Computed values

According to r²SCAN, Ta3Nb2Au (space group P4/mmm) has an average volume per atom of 17.9 Å³ per atom.
According to r²SCAN+SOC, Sr4ZnIn (space group P4/mmm) has an average volume per atom of 39.0 Å³ per atom.
At the GGA-PBEsol level, TlAgSe (space group P4/nmm) (remark: doubtful) shows a static dielectric constant κ of 39.7.
At the PET-MAD-S 1.6 (machine-learned potential) level, Ti2Cr (space group Cmcm) (-1.2% uniaxial strain along [010]) (remark: without LO-TO splitting) shows a highest optical phonon frequency at Γ of 274 cm-1.
According to DFT-LDA, K2YO6I (space group Fm-3m) (+1% biaxial strain in the (001) plane) has a theoretical direct band gap of 1.210 eV.
According to PET-OMAD-S+D3(BJ) (machine-learned potential), Ag2InGaO4 (space group R-3m) (1 + 1 superlattice) has an average volume per atom of 13.0 Å³ per atom.
According to GGA-PBEsol, ScGa2N3 (space group Imm2) has a heat of formation of -0.92 eV per atom.
According to HSE06+D3(BJ), TeSe3O8 (space group Pm) has an average volume per atom of 14.2 Å³ per atom.
At the evGW@r²SCAN level, CsK2Br3 (space group Immm) (at 2 GPa) shows a theoretical energy gap of 7.95 eV.
At the PET-OMat-S (machine-learned potential) level, LaRu2P2 (space group I4/mmm) shows a lowest optical phonon frequency at Γ (imaginary shown as negative) of 80.66 cm-1.
At the r²SCAN+D3(BJ) level, K2Na2GeO4 (space group C2/m) (on the lattice of K2Na2SnO4) (remark: without LO-TO splitting) shows a highest optical phonon frequency at Γ of 518 cm-1.
At the GGA-PBEsol level, BaAgO4 (space group P-1) (remark: doubtful: it relaxed to a cell whose proportions differ from the given one's by over 8%) shows a heat of formation of -1.02 eV per atom.
According to vdW-DF2, WMo2 (space group Fmmm) has a heat of formation of 0.00 eV per atom.
According to r²SCAN, 1T-PdSe2 (space group P-3m1) (-2% uniaxial strain along [0001]) has a density of states within about 0.2 eV of the Fermi energy of 0.381 states/eV per atom, an average band velocity magnitude at EF of 5.195 10⁵ m/s, a strain energy per atom of 0.837 meV atom⁻¹ and a uniaxial stress σ (positive in tension) of -0.683 GPa.
At the WC level, Ba3SrCl4Br4 (space group I4mm) (remark: doubtful: it includes the strain energy of another functional's geometry) shows a SrClBr–BaClBr mixing energy (P4/nmm endmembers as reference) of 4.185 meV atom⁻¹.
According to DSH, PS2 (space group C2) has a theoretical energy gap of 3.06 eV.
According to r²SCAN+SOC, BeZnCd4Te6 (space group Cm) has an average volume per atom of 31.6 Å³ per atom.
According to r²SCAN-L, LaZnSn2Si (space group I4mm) has a density of states within about 0.2 eV of the Fermi energy of 0.370 states/eV per atom.
According to r²SCAN, ZrSi2C3 (space group Imm2) has a heat of formation of -0.18 eV per atom.
According to GGA-PBEsol, MoFe3Si2 (space group P4/mmm) (-0.8% uniaxial strain along [001]) has a theoretical energy gap of 0.00 eV.
According to DFT-LDA, Mg3Zn3Te5Se (space group Cm) has a theoretical direct band gap of 1.116 eV.
According to r²SCAN, Ba2N2Br (space group C2/c) (-1.6% uniaxial strain along [100]) (remark: without LO-TO splitting) has a highest optical phonon frequency at Γ of 1290 cm-1.
According to HSE, RuWP2 (space group P63/mmc) has a bulk modulus K of 253 GPa.
At the PET-MAD-S 1.6 (machine-learned potential) level, GeSi3 (space group P-6m2) (-3% biaxial strain in the (0001) plane, other dimensions held) shows a strain energy per atom of 26.86 meV atom⁻¹ and a ⟨σ∥⟩ (tension positive) of -7.399 GPa.
At the HSE level, Na2PtSe2 (space group Cmc21) (+2.4% uniaxial strain along [010], other dimensions held) (remark: without LO-TO splitting) shows a highest optical phonon frequency at Γ of 227 cm-1.
According to r²SCAN, GaAl3N4 (space group R3m) (-2% biaxial strain in the (0001) plane) has a strain perpendicular to the (0001) plane of 0.747 %.
At the SevenNet-0+D3(BJ) (machine-learned potential) level, potassium hexafluoroaurate (space group R-3) shows a bulk modulus K of 18 GPa.
According to GGA-PBEsol, NaLiHgSiSe4 (space group I-4) has a bulk modulus K of 35 GPa.
According to PET-MAD-S 1.6 (machine-learned potential), Al3B2P5 (space group R3m) (remark: doubtful: the k-mesh, or the interpolation on it, may be too coarse) has a lattice thermal conductivity parallel to c (300 K) of 35.09 W/m-K.
At the GGA-PBEsol level, PbOsF6 (space group R-3) shows a net magnetic moment μ of 0.25 Bohr magnetons per atom.
According to r²SCAN, molybdenum dinitride (space group P6_3/mmc) (at 20 GPa) has a lowest optical phonon frequency at Γ (imaginary shown as negative) of 160.1 cm-1, a mean κ_lat (T = 300 K) of 166.0 W/m-K, a κph(300 K) perpendicular to the c axis of 158.2 W/m-K, a lattice thermal conductivity parallel to c (300 K) of 181.8 W/m-K and a Tr(κL)/3 at 300 K with zero isotopic mass variance of 249.3 W/m-K.
At the r²SCAN+rVV10 level, CsNaMoCl6 (space group P312) (+1.2% biaxial strain in the (0001) plane) shows a net magnetic moment μ of 0.22 Bohr magnetons per atom.